compound, space group, case, method, remark, electron work function [eV]
Ru3CoAl4, -, "(100)-oriented film, approx. thickness: 8 Å, orientation: {110} (parent cubic basis), substitution: Si for outermost Al", HSE06, -, 4.9
Si3CSn2(010) surface, No. 8, 7.7 Å thin film, MS1, -, 4.6
Mg3ZnIn2(110) surface, No. 123, 4.4 Å thin film, WC, -, 3.4
CaYAgAl(110) surface, No. 216, 12.8 Å thin film, r2SCAN, -, 3.4
CrMnSe4, -, "neutral manganese vacancy defect in a sheet, 36-site supercell", LDA, -, 5.6
CoSn, P63/mmc, "(10-10) surface, 6.7 Å film", r2SCAN, -, 4.3
HfZrSn(10-10) surface, No. 189, 13.3 Å thin film, HSE06, -, 3.8
Sr4Sb2N(100) surface, No. 139, 5.0 Å thin film, r²SCAN+SOC, -, 3.4
PdNi4(101) surface, No. 139, 10.1 Å thin film, PBEsol, -, 4.7
YMnGe, -, "(001)-oriented film, ~14 Å thick, indexed on the ordered crystal's axes, outermost Y replaced by La", HISS, doubtful, 2.8
La2Rh2Au(110) surface, No. 65, 3.8 Å thin film, HISS, -, 2.7
YNi2Cu4(101) surface, No. 139, 3.8 Å thin film, HSE06, -, 4.6
Sc3Zr, P-6m2, "(11-20) surface, 4.9 Å film", HISS, -, 3.2
Rh3Ni4, -, "(001) film, about 12 Å thick ({100} on the underlying cubic axes), with Ru for the outermost Rh", PBEsol, -, 5.3
CaNiCN(100) surface, No. 129, 6.8 Å thin film, r²SCAN+rVV10, -, 3.0
Ti4SiC2As(11-20) surface, No. 187, 4.6 Å thin film, LDA, -, 3.8
Fe7Pt6, R-3m, "(10-11) surface, 8.1 Å film", r2SCAN, -, 4.7
Y2SnC(11-20) surface, No. 194, 3.6 Å thin film, PBEsol, doubtful, 2.6
CaIr2B2, -, "(010) film, about 9 Å thick, with Gd for the outermost Ca", PBEsol, -, 4.6
Sc6BiSe3(010) surface, No. 11, 3.8 Å thin film, r2SCAN, -, 3.5
NbNi2, Cmcm, "(001) surface, 11.0 Å film", LDA, -, 4.6
ZrCo2As2, P4/nmm, "(100) surface, 5.9 Å film", PBEsol, -, 4.5
V2IrTe6(010) surface, No. 12, 7.9 Å thin film, HSE06, -, 4.8
PdAg2(001) surface, No. 139, 5.9 Å thin film, LDA, -, 4.8
Mn5Rh, P-62m, "(10-10) surface, 15.1 Å film", HISS, -, 4.4
TiAu2Al(110) surface, No. 123, 4.3 Å thin film, PBEsol, -, 4.5
Os2B3(10-10) surface, No. 194, 10.1 Å thin film, r²SCAN+SOC, -, 5.2
BaAsF, Cmcm, "(001) surface, 4.3 Å film", HSE06, doubtful: this k-mesh is coarse for a metal, 3.6
AgAuPdSn(11-20) surface, No. 156, 7.7 Å thin film, HSE03, -, 4.3
Sn2SbSe4, Fdd2, "(100) surface, 6.9 Å film", rMS-RPBEl, -, 5.1
Pd3NiZn2(010) surface, No. 65, 6.3 Å thin film, PBEsol, -, 4.9
Nb5Se4(110) surface, No. 87, 20.9 Å thin film, HSE03, -, 3.8